Calculated properties

r2SCAN+rVV10 gives the reaction N-H* + HfCp2Me2 → N-Hf(C5H5)2Me* + CH4 (HfCp2Me2 = bis(cyclopentadienyl)dimethylhafnium) at a full inhibitor layer of acetic acid (bound by AcOH + NH2* → C2H3O2* + NH3; 4.3 per nm²), less one molecule per cell, on amorphous Si3N4 with 4.3 NH2 and 4.3 NH per 100 Å² of surface (1.16 nm² supercell) (remark: one patch of a glass that a learned potential made; the slab has a lower form) a Bader charge of the reacting N atom at the transition state of -2.13 e, a Bader charge of the reacting H atom at the transition state of 0.35 e, a Bader charge of the reacting Hf atom at the transition state of 2.20 e and a Bader charge of the reacting C atom at the transition state of -0.46 e.